We ran HSE06 ΔSCF on r²SCAN+rVV10 geometries on a C atom (in C5H8O2; bonded to O and 3 C; C-O 1.40 Å, C-C 1.50 to 1.52 Å) of reacted acetylacetone (enol) (turned into C6H11O2 (with CH3 from the slab, on Si)) on am-SiO₂ with a surface concentration of 4.1 Si-CH₃ moieties per nm² (θ = 0.69 nm⁻²) (remark: not checked against measurements; one small patch, and a learned potential made the glass; other products may be lower) and found that its core-level C 1s binding-energy shift (relative to C bonded to O and 2 C in gaseous Hacac, 1.25, 1.43 and 1.50 Å from its heavy neighbours) is -1.95 eV.
When a C atom (bonded to H, 2 C and Ru; one of 9 alike) of intact adsorbed RuCp2 on hydroxylated (1̄11) face of monoclinic-phase HfO₂ bearing 2.3 terminal and 2.3 bridging OH groups per square nanometer (θ = 0.76 nm⁻²) is calculated with PBEsol ΔSCF on r²SCAN+rVV10 geometries (remark: not checked against measurements), the core-level C 1s binding-energy shift (relative to C bonded to H, 2 C and Ru in gaseous RuCp2) is -0.55 eV.
When a C atom (bonded to 2 H and 2 C) of intact adsorbed Si(nPr)Cl3 on (0001) face of ruthenium with 25% of its hcp hollows filled by oxygen in a 2×2 superstructure (θ = 0.99 nm⁻²) is calculated with r²SCAN ΔSCF on r²SCAN+rVV10 geometries (remark: not checked against measurements; at best metastable, as a reacted form is lower), the core-level C 1s binding-energy shift (relative to C bonded to 2 H and 2 C in gaseous Si(nPr)Cl3, after adding the adsorbate-free surface's work function) is -0.87 eV, the initial-state part of the C 1s shift (relative to C bonded to 2 H and 2 C in gaseous Si(nPr)Cl3, after adding the adsorbate-free surface's work function) is 0.78 eV and the final-state (screening) part of the C 1s shift (relative to C bonded to 2 H and 2 C in gaseous Si(nPr)Cl3, after adding the adsorbate-free surface's work function) is -1.65 eV.
We ran HSE06 ΔSCF on r²SCAN geometries on the (N_{Si} + C_{Si}) complex in Si (elemental silicon) (charge -1, atom: C with 3 Si at 1.86 to 1.87 Å, part of the defect) (remark: such values missed their lab check; one k-point can split like atoms by about 0.3 eV) and found that its core-level C 1s binding-energy shift (relative to C on Si's site at charge 0) is -2.27 eV.
We ran PBEsol ΔSCF on r²SCAN+rVV10 geometries on a C atom (in C2H6In; bonded to 3 H and In; one of 2 alike) of reacted InMe3 (split into C2H6In (on O) and CH3 (on Al)) on amorphous Al2O3 with 7.2 OH per nm² (coverage 0.90 per nm²) (remark: not checked against measurements; one small patch, and a learned potential made the glass; the surface is metastable, as it has a lower form; other products may be lower) and found that its core-level C 1s binding-energy shift (relative to C bonded to 3 H and In in gaseous InMe3) is -0.87 eV.